Calculated properties

compound  symmetry  case  theory  result
intermetallic FeCo2Ni5  Cmmm, orthorhombic  -  DFT-HSE06  calculated band gap Eg 0.00 eV
intermetallic BaYIn2(110)  P4/mmm, tetragonal  13.8-Å-thick slab  DFT-r2SCAN  mean NN distance 3.294 Å; film thickness (nucleus to nucleus) 12.08 Å; closest atom–atom distance 3.077 Å
zirconium tantalum niobium nitride (ZrTa2NbN4)  P4mm, tetragonal  -  PET-MAD-S 1.6 (machine-learned potential)  polycrystalline shear modulus in the Voigt-Reuss-Hill approximation 86.00 GPa; modulus of elasticity (Hill average) 232.6 GPa; C11 416.0 GPa; C12 276.6 GPa; C13 126.2 GPa; C33 481.7 GPa
CaF2-type PtAl2  -  Bi_Pt center, sublattice concentration 1/16  r²SCAN+SOC  ΔE_sub 3.23 eV